Simulation summary

a pseudomorphic Os overlayer on clean ZrN(100) was studied in r2SCAN+rVV10 (remark: this method missed its lab check on wetting), where its ΔE per atom for adding monolayer 1 from unstrained bulk metal (< 0 for wetting) equals 2.56 eV, its incremental formation energy per atom of layer 2 vs. unstrained bulk metal equals 0.29 eV, its incremental formation energy per atom of layer 3 vs. unstrained bulk metal equals 0.60 eV, its first-monolayer wetting energy per unit area relative to the bulk metal (negative = wetting) equals 3.91 J/m² and its average energy per atom to desorb the whole first monolayer as free atoms equals 6.01 eV.